{"compound": "3C-GaP", "system": "pair made of a gallium monovacancy and a silicon atom occupying a gallium lattice site (V_Ga–Si_Ga), charge +1, spin 3/2, about Cs symmetry, nucleus: P with 4 Ga at 2.36 to 2.37 Å, 3.79 Å from the atom with the most spin, mean of 2 alike", "method": "DD-PBE0 on HSE06 geometries", "remark": "the ground state is unsure; the isotropic part lacks core polarization", "A_iso(³¹P) [MHz]": 10.3, "axial hyperfine parameter b of phosphorus-31 (with A∥ = a + 2b) [MHz]": 6.89}
{"compound": "zincblende InP", "system": "arsenic atom occupying an indium lattice site (As_In), charge +1, spin 1/2, about Td symmetry, nucleus: P with 4 In at 2.56 to 2.57 Å, 4.23 Å from the atom with the most spin, mean of 12 alike", "method": "HSE06", "remark": "the isotropic part lacks core polarization", "A_iso(³¹P) [MHz]": 20.5, "axial hyperfine parameter b of phosphorus-31 (with A∥ = a + 2b) [MHz]": 3.40}
{"compound": "zircon (ZrSiO4)", "system": "phosphorus atom occupying a silicon lattice site (P_Si), charge -2, spin 1/2, about C1 symmetry, nucleus: P with 3 O at 1.65 to 1.83 Å and 1 Si at 2.45 Å, part of the defect and with the most spin", "method": "DD-PBE0 on HSE06 geometries", "remark": "this charge is never the stable one; the isotropic part lacks core polarization", "A_iso(³¹P) [MHz]": 1813, "axial hyperfine parameter b of phosphorus-31 (with A∥ = a + 2b) [MHz]": 186}
{"compound": "zircon-type HfSiO4", "system": "pair made of a phosphorus atom occupying a silicon lattice site and a boron atom occupying a silicon lattice site (P_Si–B_Si), charge +1, spin 1/2, about Cs symmetry, nucleus: P with 4 O at 1.54 Å, part of the defect, 5.03 Å from the atom with the most spin", "method": "DD-PBE0 on HSE06 geometries", "remark": "the isotropic part lacks core polarization", "A_iso(³¹P) [MHz]": -0.04, "axial hyperfine parameter b of phosphorus-31 (with A∥ = a + 2b) [MHz]": 0.25}
{"compound": "4H-SiC", "system": "pair made of a vanadium atom occupying a silicon lattice site and a phosphorus atom occupying a carbon lattice site, 4H polytype, charge 0, spin 1, on the quasi-cubic site of C and the quasi-cubic site of Si, about C3v symmetry, nucleus: P with 3 Si at 2.15 to 2.16 Å and 1 V at 2.28 Å, part of the defect, 2.28 Å from the atom with the most spin", "method": "PBEsol on HSE06 geometries", "remark": "the isotropic part lacks core polarization; in a test radical the isotropic part was over 25% off the all-electron value", "A_iso(³¹P) [MHz]": -62.0, "axial hyperfine parameter b of phosphorus-31 (with A∥ = a + 2b) [MHz]": -0.68}
{"compound": "wurtzite GaN", "space_group": "No. 186", "system": "pair made of a phosphorus atom occupying a nitrogen lattice site and a manganese atom occupying a gallium lattice site (P_N–Mn_Ga), charge +1, spin 3/2, about Cs symmetry, nucleus: P with 1 Mn at 2.21 Å and 3 Ga at 2.25 to 2.26 Å, part of the defect, 2.21 Å from the atom with the most spin", "method": "DD-PBE0 on HSE06 geometries", "remark": "the isotropic part lacks core polarization", "A_iso(³¹P) [MHz]": -46.2, "axial hyperfine parameter b of phosphorus-31 (with A∥ = a + 2b) [MHz]": -20.0}